Relaxed structures from a DFT study of interstitial Si near the interface of HfO2/SiO2 on Si(001)

They can include metastable forms and reference structures, such as a clean host or a free molecule. Learned potentials proposed many of the starting structures, and made any amorphous part.

A periodic cell (H4Hf33O130Si123, charge -1, net moment 1 μB), relaxed in r2SCAN:
290
Lattice="10.8885 0 0 0 10.8885 0 1.0762 -0.3654 37.9438" pbc="T T T"
O 2.853 2.737 0.121
O 8.311 8.119 0.181
Si 4.031 3.861 0.298
Si 9.459 9.27 0.279
Si 1.596 1.738 0.424
Si 1.999 7.042 0.39
Si 4.096 9.379 0.414
Si 7.203 6.974 0.508
Si 7.511 1.802 0.579
Si 9.18 3.578 0.608
Si 0.237 8.146 1.546
Si 2.824 0.051 1.605
Si 8.48 0.022 1.72
Si 5.67 2.783 1.651
Si 3.025 5.463 1.732
Si 5.628 8.195 1.742
Si 8.309 5.387 1.797
Si 0.101 2.766 1.854
Si 4.263 1.38 2.97
Si 9.778 6.797 3
Si 1.523 9.536 2.992
Si 7.026 9.575 3.047
Si 1.554 4.159 3.076
Si 4.337 6.809 3.133
Si 9.779 1.298 3.196
Si 6.918 4.11 3.152
Si 5.618 0.03 4.374
Si 2.92 2.736 4.369
Si 8.338 2.713 4.421
Si 0.204 5.494 4.436
Si 2.901 8.196 4.372
Si 8.395 8.167 4.362
Si 5.638 5.468 4.527
Si 0.252 10.837 4.484
Si 1.597 1.371 5.78
Si 6.969 1.374 5.763
Si 4.244 4.079 5.79
Si 9.716 4.095 5.76
Si 7.048 6.838 5.796
Si 1.558 6.855 5.769
Si 4.268 9.547 5.75
Si 9.727 9.5 5.783
Si 2.936 0.016 7.145
Si 8.35 0.009 7.077
Si 5.623 2.726 7.121
Si 11.085 2.731 7.101
Si 2.901 5.477 7.101
Si 8.38 5.451 7.145
Si 5.643 8.193 7.109
Si 11.082 8.163 7.146
Si 9.698 1.369 8.447
Si 1.548 4.12 8.447
Si 4.296 1.375 8.508
Si 6.982 4.085 8.477
Si 4.272 6.816 8.466
Si 9.728 6.813 8.516
Si 1.554 9.529 8.489
Si 7.01 9.561 8.454
Si 5.672 0.004 9.833
Si 11.034 -0.009 9.795
Si 8.33 2.707 9.817
Si 2.927 2.791 9.787
Si 11.095 5.444 9.835
Si 5.624 5.452 9.82
Si 2.932 8.175 9.835
Si 8.345 8.206 9.818
Si 1.541 1.393 11.037
Si 9.684 4.091 11.137
Si 7.001 1.344 11.238
Si 4.282 4.109 11.222
Si 1.565 6.81 11.195
Si 6.959 6.856 11.15
Si 4.339 9.516 11.183
Si 9.676 9.552 11.225
Si 2.955 0.094 12.342
Si 11.037 2.662 12.391
Si 8.351 5.525 12.437
Si 11.077 8.183 12.521
Si 5.636 2.719 12.572
Si 2.945 5.501 12.583
Si 5.644 8.147 12.622
Si 8.293 -0.044 12.658
Si 1.504 4.034 13.694
Si 1.648 9.61 13.669
Si 7.01 4.179 13.804
Si 4.247 1.32 13.89
Si 9.738 1.343 13.879
Si 9.687 6.845 13.882
Si 4.224 6.87 14.074
Si 6.961 9.47 14.124
Si 2.571 2.479 15.041
Si 8.674 3.082 15.007
Si 10.908 5.221 15.004
Si 0.5 0.166 15.069
Si 3.239 8.771 15.165
Si 5.049 10.396 15.187
Si 5.872 5.656 15.251
Si 8.166 7.827 15.43
O 1.521 1.341 15.588
O 9.803 4.127 15.606
O 7.003 6.724 15.756
H 0.773 5.863 16.107
O 7.877 2.482 16.298
O 3.015 3.24 16.416
O 11.07 10.175 16.43
H 5.316 -0.064 16.594
O 5.342 4.975 16.646
O 2.43 8.665 16.632
O 8.803 8.088 16.94
Si 1.164 9.326 17.418
Si 7.871 2.597 17.886
Si 2.502 3.374 17.935
O 1.02 4.072 17.986
O 9.88 5.876 17.96
Si 9.702 7.476 18.147
O 11.161 8.169 18.115
Si 5.343 4.449 18.154
O 6.418 3.218 18.348
O 7.852 1.069 18.431
O 9.208 3.38 18.401
O 2.361 1.938 18.638
O 3.808 4.115 18.622
Si 10.428 4.474 18.572
O 1.733 10.283 18.59
O 5.952 5.545 19.2
Si 1.679 0.743 19.465
O 9.012 7.742 19.625
Si 7.298 0.478 19.83
O 11.015 1.137 19.823
O 6.624 9.869 19.776
O 10.674 4.691 20.149
Si 6.421 5.263 20.727
O 8.646 0.402 20.79
O 2.465 0.547 20.85
Si 5.662 1.708 21.026
O 7.86 4.631 21.032
Si 10.085 1.053 21.132
Si 9.27 8.021 21.206
Hf 6.071 8.817 21.333
O 5.296 4.233 21.373
O 6.38 6.718 21.451
O 10.45 8.995 21.506
O 3.355 5.921 21.62
Hf 9.739 4.518 21.812
O 4.201 8.396 21.92
O 9.945 2.488 21.952
O 7.934 8.583 22.049
O 6.811 2.049 22.137
O 2.86 3.294 22.092
O 9.397 6.627 22.097
O 1.622 7.818 22.134
Si 3.908 4.503 22.157
O 10.802 0.304 22.386
Si 3.084 7.318 22.378
Hf 3.171 1.192 22.548
O 5.634 10.374 22.585
O 11.316 4.86 23.129
Hf 0.755 9.346 23.097
Hf 7.61 6.698 23.323
O 2.656 10.121 23.271
O 1.607 1.901 23.611
Hf 6.637 0.937 23.767
O 4.814 1.923 23.8
O 3.853 4.708 23.808
O 6.483 5.083 23.805
Hf 10.481 1.589 24.017
O 8.877 4.906 23.957
O 3.384 7.31 24.048
O 5.919 7.687 24.015
O 8.475 1.967 24.194
Hf 1.883 3.88 24.161
Hf 4.446 9.333 24.183
O 11.498 7.911 24.62
Hf 10.457 6.106 24.699
O 10.773 -0.226 24.798
O 8.745 7.497 24.785
Hf 7.514 3.677 25.023
Hf 5.066 6 24.982
O 6.193 10.169 25.029
O 3.734 0.281 25.264
O 11.065 3.123 25.281
O 1.401 5.546 25.429
O 6.586 1.723 25.674
Hf 4.523 2.199 25.83
O 2.721 3.061 25.896
O 5.601 4.064 25.914
Hf 2.169 7.355 26.017
O 3.745 8.754 26.069
O 6.721 6.309 26.32
O 3.765 6.04 26.505
O 9.838 6.054 26.592
O 8.626 9.814 26.554
Hf 8.329 7.615 26.794
Hf 10.55 10.458 26.83
Hf 6.815 -0.247 26.889
O 8.024 3.797 26.913
O 1.3 9.134 26.921
O 1.511 0.802 26.956
Hf 3.044 10.448 27.006
O 9.969 1.496 27.065
Hf 0.969 2.737 27.173
O 4.753 0.867 27.466
O 6.558 8.79 27.628
Hf 6.519 4.93 27.876
O 1.936 6.901 28.083
O 9.981 7.971 28.058
O 10.425 3.953 28.213
O 7.326 1.146 28.27
O 2.283 3.782 28.34
Hf 8.91 2.538 28.409
O 4.936 3.635 28.404
Hf 3.372 5.487 28.493
O 8.043 6.187 28.533
Hf 9.978 5.885 28.756
O 5.23 6.372 28.858
O 10.641 10.358 28.909
Hf 0.84 8.529 29.028
O 2.786 9.676 28.975
Hf 5.63 1.905 29.232
O 0.929 1.897 29.399
O 7.314 3.505 29.417
Hf 5.796 8.29 29.445
O 5.462 10.447 29.692
O 3.764 1.505 29.938
O 11.082 6.942 30.141
Hf 2.38 2.969 30.232
O 9.294 1.917 30.3
O 2.938 5.113 30.392
O 7.402 8.143 30.43
Hf 10.913 0.509 30.627
Hf 3.676 10.362 30.577
O 9.547 4.689 30.749
O 4.45 8.457 30.948
O 11.763 9.372 30.936
O 5.854 2.548 31.258
Hf 7.937 3.272 31.417
O 1.96 0.86 31.629
O 1.065 3.705 31.665
Si 10.583 4.515 31.968
Si 7.72 8.399 31.994
O 3.499 3.384 32.107
O 7.084 4.958 32.091
Hf 11.167 7.874 32.187
O 9.881 0.131 32.312
O 2.403 7.224 32.284
O 9.179 7.841 32.266
O 7.475 9.959 32.312
Si 4.839 2.614 32.538
Hf 2.517 5.195 32.478
O 7.791 1.718 32.629
O 11.243 5.818 32.645
O 3.231 9.843 32.727
O 6.507 7.605 32.826
Si 8.399 0.265 32.937
O 4.279 1.118 32.887
Si 2.76 0.482 33.016
O 4.731 5.948 32.97
Hf 4.064 7.951 33.009
O 9.756 3.601 33.064
Si 6.38 5.943 33.128
O 5.447 3.328 33.869
O 11.201 8.735 33.964
O 1.934 0.778 34.332
O 2.438 5.204 34.435
O 7.187 5.82 34.536
O 8.235 0.074 34.555
Si 9.978 3.441 34.733
O 3.408 7.614 34.852
O 11.504 2.883 35.059
O 8.778 2.514 35.247
O 3.481 2.551 35.325
O 9.642 4.916 35.283
O 9.253 7.467 35.253
Si 5.107 2.812 35.4
Si 10.748 8.143 35.391
O 6.187 1.58 35.539
Si 1.953 1.963 35.455
Si 8.487 6.058 35.497
Si 2.43 6.447 35.471
Si 7.8 1.25 35.577
O 11.81 6.975 35.74
O 5.431 3.824 36.632
O 10.805 9.229 36.621
O 1.855 1.276 36.913
O 2.85 5.873 36.928
O 7.865 5.986 36.99
O 8.158 0.788 37.067
H 5.817 9.579 37.14
H 10.732 3.626 37.214
O 4.09 7.876 37.876

A periodic cell (H4Hf33O130Si123, charge +2), relaxed in r2SCAN:
290
Lattice="10.8885 0 0 0 10.8885 0 1.0762 -0.3654 37.9438" pbc="T T T"
O 2.851 2.754 0.061
O 8.311 8.132 0.145
Si 4.031 3.875 0.251
Si 9.459 9.28 0.266
Si 1.603 1.743 0.363
Si 2.003 7.055 0.373
Si 4.09 9.396 0.372
Si 7.513 1.81 0.549
Si 7.209 6.978 0.466
Si 9.178 3.59 0.559
Si 0.237 8.156 1.526
Si 2.825 0.068 1.569
Si 5.667 2.796 1.611
Si 8.476 0.035 1.698
Si 3.031 5.473 1.702
Si 5.625 8.206 1.692
Si 0.104 2.777 1.794
Si 8.315 5.398 1.761
Si 4.258 1.4 2.936
Si 1.546 4.172 3.032
Si 9.773 6.811 2.973
Si 1.523 9.558 2.962
Si 7.014 9.588 3.009
Si 6.917 4.126 3.114
Si 4.339 6.829 3.096
Si 9.781 1.324 3.156
Si 5.611 0.05 4.343
Si 2.913 2.759 4.337
Si 2.901 8.216 4.346
Si 8.385 8.188 4.333
Si 8.337 2.734 4.396
Si 0.202 5.508 4.406
Si 0.246 -0.026 4.455
Si 5.639 5.489 4.495
Si 6.961 1.396 5.734
Si 9.71 4.121 5.737
Si 1.549 6.877 5.74
Si 4.262 9.574 5.725
Si 1.587 1.4 5.752
Si 4.233 4.11 5.758
Si 7.038 6.864 5.769
Si 9.713 9.53 5.752
Si 2.926 0.047 7.124
Si 8.338 0.034 7.064
Si 5.613 2.758 7.097
Si 11.077 2.759 7.088
Si 2.891 5.505 7.086
Si 8.37 5.481 7.127
Si 5.636 8.221 7.094
Si 11.07 8.193 7.121
Si 9.687 1.398 8.431
Si 1.535 4.153 8.437
Si 4.259 6.849 8.449
Si 6.995 9.591 8.448
Si 4.283 1.414 8.486
Si 6.967 4.119 8.457
Si 9.715 6.849 8.497
Si 1.537 9.566 8.464
Si 11.024 0.025 9.792
Si 5.656 0.051 9.826
Si 8.315 2.742 9.808
Si 2.914 2.825 9.79
Si 5.609 5.486 9.814
Si 11.079 5.484 9.831
Si 2.913 8.215 9.823
Si 8.333 8.235 9.821
Si 1.523 1.43 11.043
Si 9.665 4.128 11.132
Si 6.984 1.391 11.234
Si 4.264 4.153 11.223
Si 1.547 6.858 11.188
Si 6.937 6.888 11.152
Si 4.307 9.575 11.169
Si 9.665 9.588 11.224
Si 2.925 0.134 12.375
Si 11.024 2.712 12.406
Si 8.321 5.548 12.455
Si 11.065 8.224 12.534
Si 5.619 2.763 12.582
Si 2.923 5.555 12.586
Si 5.62 8.21 12.607
Si 8.28 0.004 12.656
Si 1.483 4.096 13.71
Si 1.614 9.654 13.715
Si 6.977 4.213 13.846
Si 4.233 1.373 13.906
Si 9.72 1.386 13.888
Si 9.665 6.88 13.875
Si 4.193 6.955 14.059
Si 6.934 9.529 14.111
Si 8.648 3.101 15.041
Si 10.867 5.263 15.027
Si 0.481 0.232 15.115
Si 2.56 2.546 15.054
Si 5.834 5.757 15.23
Si 3.221 8.843 15.213
Si 5.043 10.457 15.211
Si 8.144 7.886 15.399
O 1.507 1.414 15.597
O 9.761 4.169 15.638
O 6.989 6.782 15.776
H 0.714 5.909 16.142
O 7.903 2.437 16.352
O 2.977 3.295 16.451
O 11.088 10.3 16.522
H 5.327 -0.01 16.618
O 5.203 5.146 16.627
O 2.44 8.776 16.703
O 8.812 8.179 16.897
Si 1.182 9.443 17.497
Si 7.824 2.762 17.901
Si 2.442 3.434 17.957
O 0.975 4.155 18.031
Si 5.22 4.563 18.097
O 9.879 6.015 18.061
Si 9.686 7.62 18.133
O 11.145 8.296 18.177
O 6.365 3.411 18.277
O 9.142 3.558 18.403
O 3.732 4.201 18.647
Si 10.398 4.583 18.605
O 7.777 1.356 18.709
O 2.326 2.02 18.7
O 1.75 10.353 18.716
O 5.772 5.655 19.211
Si 1.78 0.811 19.596
O 8.902 7.947 19.57
O 11.133 1.202 20.07
Si 7.365 0.904 20.174
O 10.594 4.682 20.212
O 6.396 10.509 20.157
Si 6.277 5.372 20.683
O 2.726 0.638 20.897
O 7.58 4.326 20.947
O 8.708 0.583 21.035
Si 9.163 8.044 21.162
Hf 5.983 8.974 21.329
Si 10.218 1.113 21.38
O 5.31 4.05 21.404
O 6.401 6.748 21.443
Si 6.741 2.944 21.477
O 3.505 5.829 21.604
O 10.376 8.912 21.624
O 4.17 8.328 21.701
O 9.168 6.556 21.902
Hf 9.881 4.552 21.971
O 7.851 8.636 22.03
O 2.776 3.199 22.144
O 1.609 7.654 22.137
O 10.01 2.53 22.216
Si 3.827 4.38 22.221
Si 3.115 7.261 22.306
O 10.967 0.26 22.532
Hf 3.049 1.026 22.799
O 5.572 10.295 22.76
O 7.163 2.702 23.004
O 11.387 4.953 23.162
Hf 0.73 9.176 23.164
O 2.638 9.924 23.27
Hf 7.61 6.831 23.373
O 4.746 1.851 23.602
O 6.398 5.229 23.631
O 1.584 1.82 23.812
O 3.804 4.65 23.84
Hf 6.748 0.731 23.883
O 8.851 4.955 23.92
O 3.452 7.289 23.983
O 8.651 0.77 24.059
O 5.938 7.79 24.094
Hf 10.512 1.329 24.343
Hf 1.838 3.811 24.26
Hf 4.415 9.303 24.283
O 11.55 7.75 24.686
Hf 10.466 6.01 24.846
O 8.867 7.511 24.792
Hf 7.307 3.824 24.902
Hf 5.016 6.033 24.934
O 10.955 10.366 24.921
O 3.589 0.294 25.167
O 11 3.154 25.318
O 6.058 10.25 25.283
O 6.614 1.911 25.473
O 1.434 5.46 25.557
Hf 4.528 2.153 25.681
O 5.489 4.105 25.778
O 2.739 3.019 25.934
O 6.863 6.128 26.124
Hf 2.172 7.313 26.116
O 3.716 8.768 26.128
O 3.829 6.099 26.527
O 9.826 5.961 26.681
O 8.485 9.744 26.706
O 7.981 3.711 26.811
Hf 8.35 7.578 26.806
O 1.43 0.774 26.924
O 9.902 1.38 26.86
Hf 10.435 10.278 26.905
O 1.307 9.08 26.989
Hf 2.963 10.476 27.015
Hf 0.979 2.708 27.235
Hf 6.574 10.393 27.226
O 4.731 0.91 27.35
O 6.551 8.411 27.561
Hf 6.583 4.899 27.802
O 10.011 7.978 28.007
O 1.972 6.855 28.142
O 7.269 1.101 28.249
O 10.39 3.87 28.203
Hf 8.877 2.442 28.271
O 4.943 3.653 28.266
O 2.309 3.71 28.367
Hf 3.396 5.401 28.501
O 8.021 6.183 28.528
Hf 9.959 5.807 28.813
O 5.27 6.199 28.873
O 10.618 10.34 28.927
O 2.696 9.738 29.008
Hf 5.649 2.043 29.132
Hf 0.837 8.491 29.072
O 5.48 10.126 29.198
O 0.953 1.849 29.349
O 7.341 3.502 29.317
Hf 5.908 8.033 29.453
O 3.889 1.433 29.884
O 11.063 6.893 30.129
O 9.286 1.891 30.194
Hf 2.409 2.868 30.265
O 3.017 5.016 30.388
O 7.54 8.121 30.414
Hf 3.823 10.288 30.471
Hf 10.919 0.489 30.632
O 9.58 4.672 30.711
O 4.559 8.418 30.892
O 11.687 9.34 30.957
O 5.869 2.598 31.168
Hf 7.972 3.248 31.363
O 2.015 0.861 31.537
O 1.081 3.666 31.619
Si 10.61 4.484 31.944
O 7.12 4.946 32.022
Si 7.772 8.379 31.994
O 3.505 3.307 32.119
O 2.451 7.185 32.231
Hf 11.193 7.843 32.236
O 9.884 0.18 32.305
O 9.214 7.813 32.324
O 7.497 9.946 32.261
Si 4.893 2.584 32.497
Hf 2.557 5.154 32.477
O 7.755 1.701 32.557
O 11.285 5.773 32.626
O 3.277 9.811 32.579
O 4.373 1.054 32.774
O 6.53 7.58 32.776
Si 8.389 0.266 32.913
Si 2.833 0.455 32.918
O 4.766 5.917 32.93
O 9.756 3.562 33.004
Hf 4.097 7.915 32.997
Si 6.422 5.912 33.087
O 5.497 3.303 33.819
O 11.249 8.742 33.968
O 2.012 0.749 34.236
O 2.474 5.196 34.417
O 8.213 0.066 34.517
O 7.236 5.796 34.482
Si 9.998 3.406 34.689
O 3.433 7.599 34.812
O 11.528 2.835 34.97
O 3.507 2.54 35.243
O 8.785 2.493 35.191
O 9.681 4.894 35.216
O 9.293 7.45 35.222
Si 1.988 1.928 35.378
Si 5.127 2.809 35.362
Si 10.775 8.141 35.394
O 6.195 1.572 35.514
Si 8.53 6.037 35.46
Si 2.457 6.436 35.463
Si 7.803 1.241 35.556
O 11.84 6.968 35.715
O 5.437 3.836 36.58
O 10.826 9.232 36.608
O 1.886 1.251 36.837
O 2.879 5.867 36.912
O 7.902 5.965 36.946
O 8.176 0.782 37.037
H 5.803 9.595 37.093
H 10.719 3.622 37.154
O 4.075 7.898 37.84

A periodic cell (H4Hf33O130Si123, charge +2), relaxed in r2SCAN:
290
Lattice="10.8885 0 0 0 10.8885 0 1.0762 -0.3654 37.9438" pbc="T T T"
O 2.854 2.744 0.085
O 8.318 8.12 0.149
Si 4.031 3.87 0.271
Si 9.457 9.279 0.259
Si 1.602 1.741 0.396
Si 2.001 7.055 0.385
Si 4.098 9.386 0.364
Si 7.207 6.978 0.481
Si 7.515 1.804 0.55
Si 9.185 3.584 0.563
Si 0.24 8.162 1.524
Si 2.836 0.057 1.567
Si 5.675 2.792 1.616
Si 8.484 0.032 1.696
Si 3.036 5.472 1.709
Si 5.631 8.21 1.699
Si 0.107 2.781 1.815
Si 8.323 5.393 1.759
Si 4.272 1.388 2.931
Si 1.559 4.17 3.04
Si 9.786 6.805 2.965
Si 1.535 9.55 2.958
Si 7.027 9.584 3.009
Si 6.932 4.118 3.11
Si 4.352 6.823 3.095
Si 9.791 1.313 3.157
Si 5.627 0.044 4.34
Si 2.93 2.749 4.33
Si 2.915 8.209 4.34
Si 8.401 8.179 4.324
Si 0.263 -0.034 4.448
Si 8.351 2.726 4.39
Si 0.216 5.507 4.403
Si 5.657 5.482 4.485
Si 1.608 1.388 5.741
Si 6.98 1.388 5.725
Si 4.258 4.099 5.742
Si 9.729 4.11 5.725
Si 1.569 6.869 5.733
Si 9.734 9.517 5.739
Si 4.281 9.563 5.715
Si 7.059 6.851 5.757
Si 8.363 0.025 7.045
Si 2.948 0.035 7.111
Si 0.211 2.746 7.07
Si 5.637 2.75 7.082
Si 2.919 5.493 7.065
Si 8.393 5.468 7.112
Si 0.205 8.185 7.108
Si 5.658 8.208 7.076
Si 9.717 1.38 8.413
Si 1.571 4.135 8.406
Si 6.998 4.102 8.441
Si 4.286 6.835 8.431
Si 7.021 9.579 8.418
Si 4.31 1.403 8.463
Si 9.742 6.833 8.473
Si 1.563 9.553 8.451
Si 5.682 0.035 9.791
Si 11.053 0.011 9.779
Si 8.348 2.719 9.787
Si 2.942 2.806 9.766
Si 5.64 5.472 9.789
Si 11.122 5.467 9.789
Si 2.941 8.2 9.804
Si 8.366 8.23 9.787
Si 1.563 1.408 11.027
Si 9.728 4.102 11.082
Si 6.974 6.885 11.107
Si 4.335 9.569 11.139
Si 7.018 1.353 11.201
Si 4.295 4.133 11.188
Si 1.573 6.836 11.159
Si 9.697 9.568 11.205
Si 2.955 0.111 12.369
Si 11.069 2.689 12.387
Si 8.399 5.549 12.363
Si 5.651 2.728 12.528
Si 2.955 5.536 12.547
Si 11.097 8.201 12.511
Si 8.308 -0.028 12.641
Si 5.657 8.211 12.56
Si 1.535 4.075 13.689
Si 7.063 4.195 13.692
Si 1.644 9.616 13.709
Si 9.701 6.851 13.848
Si 4.28 1.351 13.888
Si 9.761 1.35 13.86
Si 4.226 6.958 13.988
Si 6.966 9.487 14.103
Si 8.696 3.103 14.949
Si 2.594 2.507 15.029
Si 10.918 5.244 14.997
Si 5.886 5.701 15.033
Si 0.505 0.185 15.111
Si 3.256 8.817 15.21
Si 5.08 10.431 15.197
Si 8.156 7.808 15.386
O 1.534 1.374 15.537
O 9.804 4.15 15.59
O 7.002 6.684 15.746
H 0.758 5.877 16.125
O 7.898 2.474 16.238
O 5.153 4.85 16.244
O 2.962 3.191 16.465
H 5.364 -0.033 16.602
O 11.159 10.307 16.559
O 2.479 8.745 16.706
O 8.844 8.103 16.876
Si 1.251 9.439 17.53
Si 7.843 2.744 17.793
Si 5.207 4.542 17.789
Si 2.48 3.375 17.978
O 9.963 5.985 18.041
O 0.996 4.063 18.074
Si 9.734 7.587 18.123
O 6.413 3.488 18.158
O 11.17 8.316 18.204
O 9.136 3.541 18.369
O 7.803 1.29 18.506
O 3.793 4.225 18.531
Si 10.418 4.54 18.612
O 5.696 5.933 18.575
O 1.89 10.326 18.748
O 2.474 2.007 18.818
O 8.908 7.872 19.55
Si 1.893 0.772 19.668
Si 7.404 0.836 19.981
O 11.207 1.129 20.007
Si 6.313 5.7 20.011
O 6.553 10.353 20.012
O 10.554 4.657 20.217
O 6.506 2.038 20.645
O 8.732 0.687 20.917
Si 6.615 3.612 21.024
O 6.277 6.939 20.97
O 2.726 0.632 21.057
Si 9.116 7.988 21.151
Si 10.258 1.109 21.286
Hf 5.975 9.015 21.305
O 10.335 8.828 21.634
O 5.19 3.887 21.709
O 3.45 5.814 21.711
O 7.955 3.851 21.821
O 9.074 6.496 21.88
Hf 9.877 4.493 22
O 4.183 8.362 21.971
O 7.803 8.599 22.035
O 10.288 2.494 22.189
O 1.617 7.722 22.151
O 2.746 3.203 22.372
Si 3.835 4.384 22.372
Si 3.084 7.241 22.404
O 10.807 0.197 22.501
O 5.435 10.457 22.659
Hf 3.172 1.077 22.957
Hf 0.681 9.206 23.166
O 11.389 4.954 23.262
Hf 7.635 6.764 23.404
O 2.565 9.988 23.396
O 5.008 2.042 23.745
O 6.501 5.148 23.764
Hf 6.557 0.828 23.898
O 1.565 1.74 23.886
O 8.334 1.915 24.006
O 3.791 4.683 23.984
O 5.904 7.684 23.989
O 8.923 4.933 24.062
O 3.381 7.257 24.081
Hf 10.442 1.479 24.183
Hf 4.422 9.246 24.174
Hf 1.839 3.798 24.325
O 11.506 7.788 24.687
O 8.778 7.468 24.843
O 10.658 10.498 24.844
Hf 7.519 3.674 24.933
Hf 10.474 6.021 24.911
Hf 5.071 5.996 25.007
O 6.22 10.084 25.035
O 3.78 0.393 25.128
O 10.992 3.132 25.346
O 1.419 5.471 25.638
O 6.591 1.6 25.765
O 5.649 4.064 25.823
O 2.74 2.983 25.995
Hf 4.611 2.269 26.078
Hf 2.188 7.332 26.058
O 3.734 8.78 26.057
O 6.731 6.258 26.316
O 3.814 6.053 26.562
O 8.559 9.717 26.625
O 9.799 6.005 26.74
O 8.022 3.72 26.839
O 1.437 0.761 26.884
Hf 8.292 7.568 26.895
O 1.26 9.083 26.921
Hf 10.477 10.371 26.882
O 9.904 1.432 26.977
Hf 2.988 10.449 26.955
Hf 6.734 10.535 26.966
Hf 0.961 2.695 27.277
O 4.748 0.643 27.466
O 6.48 8.665 27.658
Hf 6.516 4.811 27.835
O 5.054 3.217 28.062
O 1.972 6.945 28.134
O 9.928 7.949 28.145
O 7.356 0.996 28.32
O 10.39 3.894 28.254
Hf 8.875 2.458 28.385
O 2.324 3.763 28.374
Hf 3.296 5.517 28.543
O 7.974 6.119 28.566
Hf 9.913 5.82 28.873
O 5.228 6.178 28.892
O 2.743 9.716 28.909
O 10.614 10.346 28.935
Hf 11.698 8.505 29.06
Hf 5.666 1.705 29.309
O 0.951 1.859 29.347
O 7.294 3.436 29.385
Hf 5.765 8.137 29.479
O 5.465 10.39 29.743
O 3.757 1.454 29.919
O 11.105 6.886 30.154
O 9.314 1.909 30.277
Hf 2.385 2.922 30.274
O 2.982 5.042 30.426
O 7.383 8.077 30.435
Hf 10.907 0.493 30.649
Hf 3.634 10.303 30.556
O 9.523 4.685 30.76
O 4.355 8.367 30.877
O 0.883 9.343 30.944
O 5.82 2.543 31.239
Hf 7.921 3.251 31.419
O 1.959 0.845 31.611
O 1.034 3.675 31.642
Si 10.563 4.488 31.982
Si 7.711 8.35 32
O 3.461 3.318 32.145
O 7.053 4.93 32.066
O 9.174 7.79 32.249
Hf 11.167 7.84 32.218
O 9.862 0.106 32.297
O 2.386 7.176 32.297
O 7.47 9.912 32.293
Si 4.829 2.576 32.549
Hf 2.505 5.153 32.521
O 7.757 1.669 32.571
O 11.229 5.779 32.667
O 3.22 9.806 32.685
O 6.474 7.569 32.81
Si 8.374 0.227 32.926
O 4.294 1.065 32.866
Si 2.768 0.45 33.005
O 9.716 3.562 33.044
O 4.706 5.908 32.971
Hf 4.046 7.913 33.025
Si 6.358 5.903 33.127
O 5.455 3.301 33.856
O 11.188 8.731 33.958
O 1.934 0.746 34.31
O 8.203 0.054 34.535
O 2.422 5.176 34.458
O 7.184 5.789 34.514
Si 9.958 3.409 34.726
O 3.391 7.588 34.843
O 11.489 2.848 35.015
O 8.746 2.49 35.219
O 9.243 7.451 35.223
O 3.47 2.535 35.285
O 9.635 4.895 35.253
Si 1.944 1.941 35.432
Si 5.096 2.795 35.394
Si 10.729 8.138 35.39
O 6.165 1.555 35.535
Si 8.484 6.039 35.48
Si 2.409 6.429 35.487
Si 7.776 1.226 35.57
O 11.792 6.966 35.726
O 5.425 3.829 36.6
O 10.795 9.236 36.598
O 1.852 1.264 36.89
O 2.834 5.864 36.936
O 7.864 5.975 36.969
O 8.157 0.765 37.05
H 5.811 9.579 37.083
H 10.734 3.624 37.165
O 4.088 7.88 37.839
